DFT results

| Compound | Symmetry | Theory | K_0 [GPa] |
|---|---|---|---|
| La2Zn7Al | P-4m2, no. 115 | r²SCAN | 77 |
| EuAl2Cl8 | P2/c, no. 13 | r²SCAN+rVV10 | 16 |
| La3Ga2Ge2 | C2/m, no. 12 | r²SCAN | 67 |
| Ti6PdC4 | Cmcm, no. 63 | r²SCAN | 206 |